At the DFT-PBE level, a Na-on-Zr substitution (Na_Zr) in InCo2Zr2 [P4/mbm, no. 127] (25% Na) shows an a of 7.127 Å, a unit cell dimension c of 3.445 Å, a mean distance between the dopant and its 6 nearest neighbours of 2.856 Å and a volume change per atom of 2.173 %.
According to DFT-PBEsol, Co substituting for Si in zinc-blende SiGe [F-43m] (1 in 16) has an a of 5.522 Å, a mean distance between the dopant and its 4 nearest neighbours of 2.284 Å and a volume change per atom of -0.895 %.
At the DFT-PBE level, an As-on-Na substitution (As_Na) in NaAu2 [Fd-3m, no. 227] (1 in 8) shows an a of 7.917 Å, a mean distance between the dopant and its 16 nearest neighbours of 3.295 Å and a volume change per atom of -0.715 %.
At the DFT-PBE level, AlGaPSb [Pmm2, no. 25] shows an a of 4.138 Å, a b-axis length of 4.144 Å and a unit cell dimension c of 5.873 Å.
At the DFT (LDA) level, Al substituting for Si (next to 5 Si and 5 W) in W2GeSi3 [Aem2] (16.7% Al) shows an a of 9.087 Å, a b-axis length of 4.542 Å, a unit cell dimension c of 7.967 Å, a mean distance between the dopant and its 10 nearest neighbours of 2.643 Å and a volume change per atom of 1.270 %.
At the DFT-PBE level, TiO2 [Pnma, no. 62] shows an a of 5.979 Å, a b-axis length of 3.772 Å, a unit cell dimension c of 9.052 Å, a ρ of 2.598 g/cc, an average distance from each atom to its closest neighbor of 1.841 Å and a minimum interatomic distance of 1.785 Å. In experiments on TiO2 (rutile, P42/mnm), the density is 4.1 g/cm³ (powder).
At the PBE+D3(BJ) level, P substituting for Se in Al2SeS [P-6m2] (under -2.25% of biaxial strain in the (0001) plane, 1 in 8) shows an a of 3.555 Å, a unit cell dimension c of 16.01 Å, a mean distance between the dopant and its 3 nearest neighbours of 2.318 Å and a volume change per atom of -1.365 %.
At the DFT-r2SCAN level, a La-on-Th substitution (La_Th) in Sc3ThAs4 [Pm-3m, no. 221] (1 in 4) shows an a of 5.686 Å, a mean distance between the dopant and its 6 nearest neighbours of 2.857 Å and a volume change per atom of 0.331 %.